CaScPt2 (P4/mmm) was studied in r2SCAN, where its modulus of elasticity in shear equals 39.4 GPa, its Young's modulus of elasticity equals 105 GPa, its lateral contraction ratio ν equals 0.33, its density equals 10.2 g/cm3, its bulk modulus equals 101 GPa and its universal anisotropic index equals 0.19.
Within r2SCAN, CaGa2Bi (P4/mmm) is found to have a modulus of elasticity in shear of 14.6 GPa, a Young's modulus of elasticity of 39.3 GPa, a lateral contraction ratio ν of 0.35, a density of 6.67 g/cm3, a bulk modulus of 42.4 GPa and a universal anisotropic index of 1.3.
K2Co3S4 (Fmmm) was studied in r2SCAN, where its modulus of elasticity in shear equals 15.9 GPa, its Young's modulus of elasticity equals 40.9 GPa, its lateral contraction ratio ν equals 0.29, its density equals 3.45 g/cm3, its bulk modulus equals 26.2 GPa and its universal anisotropic index equals 2.7.
Within r2SCAN, H6NaRhSr (No. 216) is found to have a modulus of elasticity in shear of 25.3 GPa, a Young's modulus of elasticity of 62.6 GPa, a lateral contraction ratio ν of 0.24, a density of 3.55 g/cm3, a bulk modulus of 39.8 GPa and a universal anisotropic index of 0.01.
Within r2SCAN, Al4PdSi (No. 141) is found to have a modulus of elasticity in shear of 46.9 GPa, a Young's modulus of elasticity of 122 GPa, a lateral contraction ratio ν of 0.30, a density of 3.86 g/cm3, a bulk modulus of 102 GPa and a universal anisotropic index of 1.0.
Within r2SCAN, GeLaPRu2 (No. 107) is found to have a modulus of elasticity in shear of 81.4 GPa, a Young's modulus of elasticity of 201 GPa, a lateral contraction ratio ν of 0.23, a density of 8.23 g/cm3, a bulk modulus of 117 GPa and a universal anisotropic index of 0.66.
Within r2SCAN, CrNiRuRh (Pmmm) is found to have a modulus of elasticity in shear of 117 GPa, a Young's modulus of elasticity of 293 GPa, a lateral contraction ratio ν of 0.25, a density of 10.1 g/cm3, a bulk modulus of 195 GPa and a universal anisotropic index of 0.57.
Sc2MgRh3 (P-3m1) was studied in r2SCAN, where its modulus of elasticity in shear equals 65.2 GPa, its Young's modulus of elasticity equals 170 GPa, its lateral contraction ratio ν equals 0.30, its density equals 7.35 g/cm3, its bulk modulus equals 143 GPa and its universal anisotropic index equals 0.02.